Simulation summary

| crystal | space group | case | theory | result |
|---|---|---|---|---|
| Nb3S7 | P-6 | - | PBE | formation energy per atom -0.82 eV/atom |
| 4H polytype of SiC containing 10^17.9 Al dopant atoms/cm³ after growth at 2200 °C with anion share 1 | - | - | Our DFT code (r²SCAN) | log₁₀(p/cm⁻³) 17.38; log10 of the compensating charge density in cm⁻³ 13.74; log₁₀(solubility/cm⁻³) 20.65; μ − μ_sat -2.04 eV |
| SrLa3Ga4Al2 | Amm2 | - | r²SCAN | theoretical density 5.21 g cm⁻³; energy above the lowest-energy combination of other phases 26 meV/atom; E_coh 3.85 eV/atom; total density of states (TDOS) at EF 0.52 per eV per atom |
| CaZnGa2O5 | Cmcm | neutral O vacancy | r²SCAN | total magnetic moment difference (cell with one vacancy minus perfect cell) 0.00 μ_B |
| LaGdAc2O6 | Pm | interstitial O | r²SCAN | interstitial oxygen binding energy 0.15 eV; lattice volume expansion due to a single oxygen interstitial 18.2 Å³; net spin moment change of the simulation cell after inserting one oxygen atom 0.00 μ_B |
| KBrF6 | R-3m | - | r²SCAN | formation energy per atom -1.56 eV/atom |
| Hg dopant in Al13Ga19In4N36 | - | - | HSE06 configuration-coordinate curves (equal parabolas), with PBE+U band edges corrected to HSE06 | capture barrier for holes 0.497 eV |
| GaTeI | Pnnm | - | r²SCAN+rVV10 | magnetic moment per atom 0.00 μ_B/atom |
| lithium-doped CuI containing 20 mol% CuBr, with a dopant concentration of 10^16.5 cm⁻³, grown at 200 °C and anion share 0.81 | - | - | VASP (PBEsol with hybrid band edges) | log₁₀(p/cm⁻³) 18.44; thermal ionisation energy of the acceptor 0.167 eV; log10 of the compensating charge density in cm⁻³ 16.83 |
| ScIrAs | F-43m | - | PBE | theoretical density 9.05 g cm⁻³; energy above the lowest-energy combination of other phases 172 meV/atom; E_coh 5.60 eV/atom; total density of states (TDOS) at EF 0.85 per eV per atom |
| HfPd3(111) slab | Pm-3m | - | RPBE | DFT (RPBE) adsorption energy for H* -0.48 eV |
| homoepitaxial growth of Pd on Pd(100) at 310 K with a flux of 0.001 ML s⁻¹ | - | - | VASP (PBE) | terrace migration energy Em 0.737 eV; step-down diffusion barrier 0.901 eV; log₁₀ of the island number density in cm⁻² 12.91; exposed seed fraction at a nominal coverage of 1 ML 30.1 %; fraction of atoms incorporated into the seed layer by exchange 0.0 % |
| Y2Co | I4/mcm | - | r²SCAN | maximum on-site magnetic moment 1.34 μ_B; Js 0.00 T; modulus of the electron spin polarization P(EF) 0.0 %; energy by which FM order is favored over the best competing order -60 meV per magnetic atom |
| ScCu2(112) slab | I4/mmm | - | r²SCAN | workfunction 3.04 eV |
| CuTiN2 | P6_3/mmc | - | r²SCAN | magnetic moment per atom 0.21 μ_B/atom |
| Chevrel phase MgMo6S8(11-20) slab | - | - | r²SCAN | surface energy per unit area 0.46 J/m2 |